Simulation summary

Within r2SCAN, a single interstitial Rh atom in a-Al3O3N (charge +1, mean over cells' lowest sites) (remark: this method missed its lab check; a learned potential made the glass) is found to have a shortest interatomic distance from Rh of 2.08 Å.

an extra Rh atom in amorphous silicon oxycarbide with 9% C and no H (charge -1, mean over cells' lowest sites) was studied in r2SCAN (remark: this method missed its lab check; the glass is a bond-switching model), where its shortest interatomic distance from Rh equals 2.11 Å.

Within r2SCAN, a single interstitial Rh atom in a-CaMgSi2O6 (charge -1, mean over cells' lowest sites) (remark: this method missed its lab check; a learned potential made the glass) is found to have a shortest interatomic distance from Rh of 2.02 Å.